r2SCAN+rVV10 predicts that La2RhTe (space group P21/m) has an average QTAIM charge of La of 1.43 e, an average QTAIM charge of Rh of -1.63 e and an average QTAIM charge of Te of -1.24 e.